First-principles data

monoclinic Pt₂SSe₂Te in P2₁, monoclinic, ultrathin sheet, 3 ML by rev-vdW-DF2 => hole eff. mass (directional harmonic avg.) 0.860 m₀
triclinic Re₂SSe₂Te in P-1, triclinic, ultrathin sheet, 1L by rVV10 => hole eff. mass (directional harmonic avg.) 1.175 m₀
orthorhombic ScInTe₃ in Cmc2₁, orthorhombic by LDA => hole eff. mass (directional harmonic avg.) 0.368 m₀
monoclinic Cd₂Al₈Sb₂AsP₅Se₂ in Pm, monoclinic by PBEsol => hole eff. mass (directional harmonic avg.) 0.308 m₀, mixing energy relative to CdAl₄SbAs₃Se and CdAl₄SbP₃Se in the Pm structure -0.163 meV/atom
orthorhombic Cu₂SiS₃ in Cmc2₁, orthorhombic by N12 => hole eff. mass (directional harmonic avg.) 0.862 m₀
monoclinic MgCdTeS in Cm, monoclinic by LDA (remark: doubtful) => hole eff. mass (directional harmonic avg.) 0.615 m₀
triclinic MgTiO₃ in P-1, triclinic by PBEsol => hole eff. mass (directional harmonic avg.) 2.833 m₀, Hill-averaged shear modulus G_H 31.93 GPa, modulus of elasticity (Hill average) 83.49 GPa, Poisson's ratio ν_H in the Hill approximation 0.308, speed of sound (longitudinal, polycrystalline) 6.400 km/s; vs expt.: MgTiO3 (ilmenite structure, R-3): longitudinal speed of sound = 8.38 km/s (polycrystal)
trigonal Ga₂TeS in P-3m1, trigonal, ultrathin sheet, 2 ML by LDA => hole eff. mass (directional harmonic avg.) 0.161 m₀